DFT results

Within r²SCAN+rVV10, ordered GeTe0.75S0.25 [P2/c] is found to have a magnetic moment of 0.00 μB per atom.
Within r²SCAN+rVV10, RbScO(CN2) [P4/nmm] is found to have a magnetic moment of 0.00 μB per atom.
Within r²SCAN+U, Li3MnScTiO6 [C2] (remark: the magnetic order is undecided) is found to have a magnetic moment of 0.00 μB per atom.
FeNiGa [P-3m1] was studied in DFT (r2SCAN), where its magnetic moment equals 0.97 μB per atom.
PbTiO3 [R-3] was studied in r²SCAN+U+rVV10, where its magnetic moment equals 0.00 μB per atom.
Within hybrid DFT (HSE06), ZnBe2S3 [Fdd2] is found to have a magnetic moment of 0.00 μB per atom.
Ag2Nb2VO7F3 [P21] was studied in DFT (r2SCAN), where its magnetic moment equals 0.00 μB per atom.
(H3O)LiSO4 [Pna21] was studied in DFT (r2SCAN), where its magnetic moment equals 0.00 μB per atom.
Within r²SCAN+rVV10, CsSeS [P21/c] is found to have a magnetic moment of 0.00 μB per atom.
Within DFT (r2SCAN), NaMg3SbO6 [C2] is found to have a magnetic moment of 0.00 μB per atom.
Within r²SCAN+rVV10, PtZrSbS4Br3 [P-1] is found to have a magnetic moment of 0.00 μB per atom.
Within DFT (r2SCAN), Mg2Nb11Ga39O4 [Cmmm] is found to have a magnetic moment of 0.00 μB per atom.